Computed values

DFT (PBEsol) gives the (100) facet of CaPd₄Bi₂ intermetallic [P4₂/mnm] (4.0 Å film) a surface energy of 1.10 J/m². r2SCANh predicts that O substituting for S in Mg4STe3 [Pmn21] (1 in 4) has a computed widest gap near the Fermi level of 2.913 eV and a computed gap between filled and empty levels of 2.913 eV. r2SCAN+D3(BJ) gives the (100) facet of indium gallium phosphide (In₄GaP₅) [I4̄m2] (6.1 Å film) an ionization potential of 5.34 eV. DFT (r2SCAN) gives sodium indium sulfide (Na₅InS₄) [P2₁/m] a lattice constant a of 6.768 Å, a lattice constant b of 8.767 Å and a lattice constant c of 7.822 Å. DFT (r2SCAN) predicts that TiCu₂Al intermetallic [P2/m] has a lattice constant a of 4.687 Å, a lattice constant b of 2.607 Å and a lattice constant c of 4.943 Å. HSE12s predicts that the (110) facet of FeNiZn₂ intermetallic [P4/mmm] (7.4 Å film) has a density of states within about 0.2 eV of the Fermi level of 0.345 states/eV per atom, a spin polarisation near the Fermi level of -21.39 % and a largest spin moment on one atom of 3.291 μB. optB88-vdW predicts that Li substituting for Pd in CaPd4Ge2 [P42/mnm] (1 in 16) (remark: doubtful: it includes the strain energy of another functional's geometry) has a substitution energy of -0.05 eV. MACE-MPA-0 (machine-learned potential) predicts that TaMo₃W₂Al₂ intermetallic [I4mm] has a volume of 15.8 Å³ per atom. DFT (PBEsol) predicts that Y₃ScPd₈Cu₄ intermetallic [Immm] has an energy of formation of -0.63 eV per atom. DFT-LDA predicts that neutral Ni_{Sc} in scandium nickel phosphide (ScNi₂P₂) [I4/mmm] (25-atom cell) has a density of states within about 0.4 eV of the Fermi level of 0.447 states/eV per atom. hybrid DFT (HSE06) predicts that neutral V_{Al} (site 1 of 3) in CoPtNi₃Al₃ intermetallic [Pm] (24-atom cell) has a density of states within about 0.4 eV of the Fermi level of 0.406 states/eV per atom. DFT (r2SCAN) gives a sheet of Mg2SeI2 [P-3m1] (2 layers) an electron affinity of 3.26 eV. r2SCAN+rVV10 predicts that O₂PbS₂SrZn₂ [P3m1] has a mean electron mass of 0.30 electron masses. DFT (PBEsol) predicts that a (100) film of Y8Ag2Ga (about 8 Å thick (on the ordered crystal's own axes), with Cu for the outermost Ag) has a density of states within about 0.2 eV of the Fermi level of 1.121 states/eV per atom. DFT (PBEsol) predicts that the (110) facet of MnRu₂Sn intermetallic [Fm3̄m] (4.3 Å film) (remark: not the ground state) has a surface energy of 1.95 J/m². DFT (PBEsol) predicts that vanadium on the titanium site in a sheet of titanium(II) bromide (8.33% V) has an electron affinity of 4.04 eV. hybrid DFT (HSE06) gives the (001) surface of Fe2Pd6Au [Fmmm] (11.7 Å film) (remark: doubtful: the cells may be in different spin or electronic states, so their differences needn't come from the stated change) a work function of 4.62 eV. HSE12s predicts that hafnium niobium carbide (Hf₂Nb₂C₃) [P1̄] has a density of states within about 0.4 eV of the Fermi level of 0.263 states/eV per atom. PET-OMat-S (machine-learned potential) predicts that Fe₆Mn₂Co intermetallic [R3̄] has a bulk modulus of 165 GPa. DFT (r2SCAN) gives Te_{Cl} (next to 6 Cs) in Ag₂Br₂Cl₃Cs₃ [Fmmm] (1 in 9) a substitution energy of 3.27 eV. DFT (PBEsol) predicts that a neutral Al-on-Ga antisite in Li3AlGa2O6 [C2/m] (36-atom cell, from the pure elements) has a defect formation energy of -2.98 eV. PET-OMAD-S (machine-learned potential) predicts that Y₂Cu₂Ga intermetallic [Immm] has a shear modulus (Hill average) of 25.88 GPa, a Young's modulus (Hill average) of 70.08 GPa, a Poisson's ratio (Hill average) of 0.354, a longitudinal speed of sound in a polycrystal of 4.172 km/s, a transverse speed of sound in a polycrystal of 1.983 km/s and an elastic Debye temperature of 249.3 K. DFT (r2SCAN) gives the (112̄0) facet of cesium yttrium thallium selenide (CsY₂TlSe₄) [P6̄m2] (6.2 Å film) an electron affinity of 2.36 eV. DFT (PBEsol) predicts that La2PdO2 [I4/mmm] has a computed smallest direct gap of 0.521 eV.